{"compound": "ordered Si0.5Ge0.5", "space_group": "P-3m1, no. 164", "system": "(0001) in-plane biaxial strain of +4.5%", "method": "GFN1-xTB (tight binding)", "calculated band gap [eV]": 0.00, "measured": "Si0.5Ge0.5 (alloy, amorphous): optical gap 1.45 eV (film, hydrogenated a-Si,Ge:H, about 50 at.% Ge, glow discharge, Tauc plot)"}
{"compound": "TiMoSe2Te2", "space_group": "Pm, no. 6", "method": "DFT-PBE", "calculated band gap [eV]": 0.00}
{"compound": "GaSb", "space_group": "F-43m", "system": "on the lattice of InSb", "method": "RPBE+D3", "calculated band gap [eV]": 0.00, "measured": "unstrained GaSb (phase not stated): band gap 0.7 eV (single crystal, 298 K, E0 transition, optical measurement)"}
{"compound": "γ-CuTi-type TiAg", "system": "(110) in-plane biaxial strain of +1.6%", "method": "DFT-PBEsol", "calculated band gap [eV]": 0.00}